Fe5Ni intermetallic (P4/mmm), uniaxial strain ∥ [001]: -1.5% by PET-OMat-S (machine-learned potential) (remark: not the ground state) → E(ε) − E(0) 1.069 meV atom⁻¹, tension-positive uniaxial stress -0.639 GPa
CsCl-type ruthenium monosilicide (Pm-3m) by DFT (r2SCAN) → DOS within ~0.2 eV of EF 0.100 states/eV per atom